Simulation summary

Q: What does r²SCAN give for SrYAgS3 [Pnma]?
A: The calculated energy band gap is 1.8 eV.

Task: estimate the HSE06 result for monoclinic C$_{14}$H$_8$MnN$_8$ [C2/c].
Answer: calculated energy band gap 3.2 eV

Task: estimate the HSE06 result for monoclinic La(SeH)$_2$Cl [P2$_1$/m].
Answer: calculated energy band gap 3.1 eV

Q: What does HSE06 give for orthorhombic AlSnF$_5$ [Immm]?
A: The calculated energy band gap is 5.0 eV.